DFT results

formula & system & method & remark & result \\
\hline
amorphous In-Ga-Zn oxide (In:Ga:Zn = 1:3:2) & O atom (of a hydroxyl; neighbours Ga at 1.88 Å (which has 5 O), Zn at 1.96 Å (4 O); H at 1.002 Å; 1.0 Å from the defect) at interstitial H (charge +1; as a hydroxyl; nearest metals Zn at 2.3 Å, Ga at 2.3 Å, Zn at 2.8 Å, Ga at 2.9 Å and Ga at 3.0 Å), 1 eV broadening, energy scale calibrated to ZnO's measured peak & r²SCAN with a full core hole & not checked against measurements; a learned potential made the glass; includes a lasting rearrangement of the glass & O K-edge XANES peak cross-section (only peak) 1.77 Mb \\
amorphous Ga-Zn oxide (Ga:Zn = 5:1) & O atom (of a hydroxyl; neighbours Ga at 1.83 Å (which has 4 O), Ga at 2.06 Å (5 O); H at 0.973 Å; 0.97 Å from the defect) at interstitial H (charge +1; as a hydroxyl; nearest metals Ga at 2.4 Å, Zn at 2.6 Å, Ga at 2.6 Å, Zn at 3.1 Å and Ga at 3.1 Å), 1 eV broadening, energy scale calibrated to ZnO's measured peak & LAK with a full core hole on r²SCAN geometries & not checked against measurements; a learned potential made the glass; includes a lasting rearrangement of the glass & maximum cross-section σ$_{max}$ of the 1st of 3 O K-edge absorption peaks 1.61 Mb; σ$_{abs}$ at O K-edge peak 2 of 3 0.66 Mb; σ$_{peak}$ (O K-edge XAS, peak 3 of 3) 0.75 Mb \\
underdense amorphous InGaZnO$_4$ of density 5.53 g/cm³ & O atom (neighbours Ga at 1.81 Å (which has 4 O), In at 2.11 Å (6 O), In at 2.34 Å (5 O); 3.36 Å from the defect) at an O vacancy (charge +2; the missing O was bonded to 1 Ga and 2 Zn; nearest metals Zn at 2.3 Å, Ga at 2.3 Å, Ga at 3.0 Å, Zn at 3.2 Å and Ga at 3.8 Å), broadening of 1 eV, energy axis shifted so the ZnO peak matches experiment & r²SCAN with a full core hole & not checked against measurements; a learned potential made the glass; includes a lasting rearrangement of the glass & maximum cross-section σ$_{max}$ of the 1st of 3 O K-edge absorption peaks 1.16 Mb; σ$_{abs}$ at O K-edge peak 2 of 3 0.66 Mb; σ$_{peak}$ (O K-edge XAS, peak 3 of 3) 0.41 Mb \\
amorphous indium gallium oxide with an atomic In:Ga ratio of 2:1 & O atom (neighbours In at 2.12 Å (which has 5 O), In at 2.13 Å (5 O), Ga at 2.20 Å (5 O), In at 2.38 Å (6 O); 2.22 Å from the defect) at an O vacancy (charge +2; the missing O was bonded to 4 In; nearest metals In at 2.2 Å, In at 2.3 Å, In at 2.3 Å, In at 2.5 Å and In at 3.6 Å), broadening of 1 eV, energy axis shifted so the ZnO peak matches experiment & LAK with a full core hole on r²SCAN geometries & not checked against measurements; a learned potential made the glass & maximum cross-section σ$_{max}$ of the 1st of 4 O K-edge absorption peaks 0.86 Mb; σ$_{abs}$ at O K-edge peak 2 of 4 0.92 Mb; σ$_{peak}$ (O K-edge XAS, peak 3 of 4) 0.74 Mb; oxygen K-edge X-ray absorption cross section at peak 4 of 4 0.36 Mb \\
amorphous indium gallium oxide with an atomic In:Ga ratio of 1:2 & O atom (neighbours Ga at 1.90 Å (which has 4 O), Ga at 2.02 Å (5 O), In at 2.04 Å (4 O); 3.97 Å from the defect) at an O vacancy (charge +2; the missing O was bonded to 3 Ga; nearest metals Ga at 2.1 Å, Ga at 2.4 Å, Ga at 2.5 Å, In at 3.2 Å and Ga at 3.3 Å), broadening of 1 eV, energy axis shifted so the ZnO peak matches experiment & r²SCAN with half a core hole & not checked against measurements; a learned potential made the glass & maximum cross-section σ$_{max}$ of the 1st of 5 O K-edge absorption peaks 1.12 Mb; σ$_{abs}$ at O K-edge peak 2 of 5 0.82 Mb; σ$_{peak}$ (O K-edge XAS, peak 3 of 5) 0.85 Mb; oxygen K-edge X-ray absorption cross section at peak 4 of 5 0.76 Mb; oxygen K-edge X-ray absorption cross section at peak 5 of 5 0.49 Mb \\
amorphous In-Ga-Zn oxide (In:Ga:Zn = 1:4:1) & O atom (neighbours Ga at 1.80 Å (which has 3 O), Ga at 1.95 Å (5 O), Zn at 1.95 Å (4 O); 2.7 Å from the defect) at an O vacancy (charge +2; the missing O was bonded to 1 In, 1 Ga and 1 Zn; nearest metals Ga at 2.4 Å, Zn at 2.6 Å, In at 2.6 Å, Ga at 2.8 Å and Ga at 2.9 Å), 1 eV broadening, energy scale calibrated to ZnO's measured peak & r²SCAN with a full core hole & not checked against measurements; a learned potential made the glass & maximum cross-section σ$_{max}$ of the 1st of 4 O K-edge absorption peaks 0.39 Mb; σ$_{abs}$ at O K-edge peak 2 of 4 1.07 Mb; σ$_{peak}$ (O K-edge XAS, peak 3 of 4) 0.91 Mb; oxygen K-edge X-ray absorption cross section at peak 4 of 4 0.70 Mb \\
amorphous gallium zinc oxide with an atomic Ga:Zn ratio of 1:2 & O atom (of a hydroxyl; neighbours Zn at 1.87 Å (which has 4 O), Zn at 1.93 Å (4 O); H at 0.972 Å; 0.97 Å from the defect) at interstitial H (charge +1; as a hydroxyl; nearest metals Zn at 2.4 Å, Zn at 2.5 Å, Ga at 2.6 Å, Zn at 2.7 Å and Ga at 3.4 Å), broadening of 1 eV, energy axis shifted so the ZnO peak matches experiment & LAK with a full core hole on r²SCAN geometries & not checked against measurements; a learned potential made the glass; includes a lasting rearrangement of the glass & O K-edge XANES peak cross-section (only peak) 1.41 Mb \\
In-Ga-Zn oxide (amorphous, 2:1:3 metal atomic ratio) & O atom (of a hydroxyl; neighbours In at 2.15 Å (which has 6 O), In at 2.17 Å (5 O), In at 2.40 Å (6 O); H at 0.994 Å; 0.99 Å from the defect) at interstitial H (charge +1; as a hydroxyl; nearest metals In at 2.6 Å, Ga at 2.6 Å, In at 2.7 Å, In at 3.1 Å and In at 3.2 Å), broadening of 1 eV, energy axis shifted so the ZnO peak matches experiment & r²SCAN with half a core hole & not checked against measurements; a learned potential made the glass; includes a lasting rearrangement of the glass & maximum cross-section σ$_{max}$ of the 1st of 3 O K-edge absorption peaks 0.62 Mb; σ$_{abs}$ at O K-edge peak 2 of 3 0.69 Mb; σ$_{peak}$ (O K-edge XAS, peak 3 of 3) 1.50 Mb \\
amorphous Ga-Zn oxide (Ga:Zn = 2:1) & O atom (neighbours Ga at 1.82 Å (which has 4 O), Ga at 1.91 Å (4 O), Ga at 1.92 Å (4 O); 1.72 Å from the defect) at an O vacancy (charge +2; the missing O was bonded to 2 Ga and 1 Zn; nearest metals Ga at 1.8 Å, Zn at 2.3 Å, Ga at 2.4 Å, Ga at 3.1 Å and Ga at 3.1 Å), 1 eV broadening, energy scale calibrated to ZnO's measured peak & r²SCAN with a full core hole & not checked against measurements; a learned potential made the glass & O K-edge XANES peak cross-section (only peak) 1.67 Mb \\
amorphous indium zinc oxide with an atomic In:Zn ratio of 1:2 & O atom (neighbours Zn at 1.93 Å (which has 4 O), Zn at 1.98 Å (4 O), In at 2.02 Å (5 O), Zn at 2.18 Å (5 O)), non-defective cell, melt-quench realization 5, spectrum broadened by 1 eV, photon energies calibrated using the experimental ZnO peak & r²SCAN with half a core hole & not checked against measurements; a learned potential made the glass & maximum cross-section σ$_{max}$ of the 1st of 4 O K-edge absorption peaks 0.91 Mb; σ$_{abs}$ at O K-edge peak 2 of 4 0.93 Mb; σ$_{peak}$ (O K-edge XAS, peak 3 of 4) 0.84 Mb; oxygen K-edge X-ray absorption cross section at peak 4 of 4 0.45 Mb \\
amorphous gallium zinc oxide with an atomic Ga:Zn ratio of 1:1 & O atom (neighbours Ga at 1.88 Å (which has 4 O), Ga at 1.94 Å (4 O), Zn at 2.11 Å (4 O), Zn at 2.12 Å (4 O)), non-defective cell, melt-quench realization 4, spectrum broadened by 1 eV, photon energies calibrated using the experimental ZnO peak & LAK with a full core hole on r²SCAN geometries & not checked against measurements; a learned potential made the glass & maximum cross-section σ$_{max}$ of the 1st of 3 O K-edge absorption peaks 1.22 Mb; σ$_{abs}$ at O K-edge peak 2 of 3 0.66 Mb; σ$_{peak}$ (O K-edge XAS, peak 3 of 3) 0.56 Mb \\